Computed values

FeNi₃Si₈ (Pm3̄m, cubic)
functional: r2SCAN
bulk modulus: 183 GPa

CaAl2SiO4(OH)4 (I41/a)
functional: r2SCAN
bulk modulus: 103 GPa

Ti6ON2 (P-31m)
functional: r2SCAN
bulk modulus: 193 GPa

PtIr2O6 (P42/mnm)
functional: r2SCAN
bulk modulus: 280 GPa

CoSnGe (F4̄3m, cubic)
functional: r2SCAN
bulk modulus: 120 GPa

La4SiTe3 (Pm-3m)
functional: r2SCAN+rVV10
bulk modulus: 61 GPa

Nb₅S₂ (I4/mmm, tetragonal)
functional: r2SCAN+D4
bulk modulus: 102 GPa

MgAl₂Si₁₀O₂₄ (P1, triclinic)
functional: r2SCAN
bulk modulus: 33 GPa

NaAg₃Ge₂O₆ (P6₃22, hexagonal)
functional: r2SCAN
bulk modulus: 142 GPa

Hf₇O₁₁N₂ (P1, triclinic)
functional: r2SCAN+rVV10
bulk modulus: 237 GPa

Ti₂CoPd₅ (Pmmm, orthorhombic)
functional: r2SCAN
bulk modulus: 186 GPa

Zn3In3As4Te2 (P-4m2)
functional: r2SCAN+rVV10
bulk modulus: 58 GPa